Simulation summary

r2SCAN+rVV10 with HSE06 band edges gives GaSe monolayer contacted by Pd(100) (remark: this method failed a lab check: a barrier's change between two contacts, against spectra) an n-type barrier height of 1.20 eV and a p-type barrier height of 1.79 eV.